Simulation summary

ordered Ga0.75Al0.25P in P-43m, point defect Sb_{Ga}, ordered alloy by DD-RSH-CAM => d_min(Sb–P), q = +2 2.47 Å, off-center distance of the Sb dopant, charge state +2 0.00 Å, d_min(Sb–P), q = +1 2.55 Å, off-center distance of the Sb dopant, charge state +1 0.02 Å, d_min(Sb–P), q = 0 2.58 Å, off-center distance of the Sb dopant, charge state 0 0.19 Å